Simulation summary

| Crystal | Case | Functional | Remark | s-orbital spin population in the atom's PAW sphere [electrons] | l = 1 projected spin population in the atom's PAW augmentation sphere [electrons] | nd↑ − nd↓ in the atom's PAW sphere [electrons] |
|---|---|---|---|---|---|---|
| InGaZnO4 in the amorphous phase | Ga atom (neighbours O at 1.79, 1.83, 1.88 and 1.89 Å; nearest metal Ga at 3.08 Å; 4.19 Å from the defect) at interstitial H (charge 0; as H on metal; nearest metals Zn at 1.7 Å, Zn at 2.7 Å, Zn at 2.8 Å, Ga at 2.9 Å and Zn at 3.0 Å) | r2SCAN | a learned potential made the glass; this form is never the stable one in HSE06 | 0.001 | 0.004 | 0.002 |